When Hg2GeSiAs4 (I-4) is calculated with r2SCAN+rVV10, the magnetic moment per atom is 0.0 μB/atom. We ran r²SCAN on a (211)-oriented surface of Ba2HfSnO6 (Fm-3m, no. 225) and found that its E_surf is 1.5 J m-2. We ran r²SCAN on the (100) surface of V3P (P42/n) and found that its E_surf is 2.6 J m-2. We ran r²SCAN on PbSn3O8 (P3_221, no. 154) (remark: or more) and found that its highest hole effective mass in any crystal direction is 50 mₑ. When GeSb4Se4 (P-3m1) is calculated with r2SCAN+D4, the T_vis (daylight, 10 nm thick film) is 10 %, the hyperbolic window width ΔE is 0.00 eV, the chroma C* is 2, the perceptual lightness L* is 83, the a* (CIE 1976 L*a*b*) is -2 and the CIE b* is 0.0. We ran Boltzmann equation in r2SCAN, with Ca's mass set to 87.6 on Ca6N3I2Br (P-3m1, no. 164) (temperature: 300, grain: 20, mass of: Ca, mass: 87.6) and found that its direction-averaged κ_L (20 nm grains, 300 K, r²SCAN phonon BTE, one element's mass changed) is 2.14 W/(m K). We ran r2SCAN+U on double perovskite Mn2CrSbO6 and found that its ΔH_f is -2.0 eV/atom. When Y4GeSi3 (Pmm2, no. 25) is calculated with r²SCAN, the magnetic moment per atom is 0.0 μB/atom. When LaWN3 (R3c, no. 161) is calculated with derived from AMSET without the carriers' screening of phonons (r2SCAN's bands fitted to HSE06's, with spin-orbit coupling), and from the phonons' Boltzmann equation (r2SCAN), the maximum n-type thermoelectric figure of merit at 900 K (κ_L scaled from 300 K) is 0.453. We ran r²SCAN on Ba2SmCu4O8 (Cmmm, no. 65) and found that its incompressibility is 118 GPa. We ran r²SCAN on CaCu4In (F-43m, no. 216) and found that its hyperbolic window width ΔE is 0.00 eV, its chroma C* is 2, its perceptual lightness L* is 84, its a* (CIE 1976 L*a*b*) is 0.00, its CIE b* is 2 and its minimum principal-axis plasma energy ħω_p,min is 5.07 eV. When Y4CN (C2/m) is calculated with r²SCAN, the ρ_calc is 4.81 g/cm³, the formation energy with respect to competing phases is 32 meV atom⁻¹, the atomization energy per atom is 5.64 eV/atom and the density of states at the Fermi energy is 0.56 per eV per atom. When a (001)-oriented surface of LiTlTe (P4/nmm, no. 129) is calculated with r2SCAN+rVV10, the valence band maximum below the vacuum level is 4.2 eV. When GeAsN3 (P2_1, no. 4) is calculated with HSE06, the magnetic moment per atom is 0.0 μB/atom. We ran HSE06 on Zn2GeS4 (I-4, no. 82) (temperature: 300) and found that its component of the lattice thermal conductivity tensor along c at room temperature (DFT-HSE06, BTE) is 10.65 W/(m K) and its HSE06 isotope effect P = κ_pure/κ_nat − 1 on the lattice thermal conductivity at room temperature is 4.34 %. We ran r²SCAN on monoclinic V6C5 (C2/m, no. 12) and found that its shear elastic modulus is 185 GPa and its E is 444 GPa.